Simulation summary

[r2SCAN+rVV10] dimerized Si(100) (2×1) fully covered by OH/H pairs, one per dimer, with the OH groups in line along one side of the row, surface Si atom (bonded to 2 Si, and to N and F of the adsorbate; 2.9 Å below the adsorbate-free surface's top heavy atom) beside reacted NF3 (split into N (on Si) and 3 × F (on Si)), coverage 0.85 per nm² (remark: other products may be lower): minimum Si–Si bond length = 2.35 Å, longest Si–Si bond = 2.38 Å, Si–N bond length to the adsorbate = 1.72 Å, Si–F bond length to the adsorbate = 1.82 Å
[r2SCAN+rVV10] bare C54-TiSi2(001), surface Si atom (bonded to 3 Si and 4 Ti, and to O of the adsorbate; level with the adsorbate-free surface's top heavy atom) beside intact adsorbed HCOOH, coverage 0.64 per nm² (remark: the thin slab distorts; the surface is metastable, as it has a lower form): minimum Si–Si bond length = 2.51 Å, longest Si–Si bond = 2.61 Å, Si-Ti bond length (min) = 2.58 Å, d_max(Si–Ti) = 2.98 Å, Si–O bond length to the adsorbate = 1.84 Å